- monoclinic Ga2O3, Cr-on-Ga substitution, octahedral Ga site, charge +1, 2 unpaired electrons: r2SCAN Cr–O distance (5th to 6th nearest O atoms) 2.03 Å, bond-stretching force constant k between Cr and its 5th through 6th closest O atoms 3.4 eV/Å²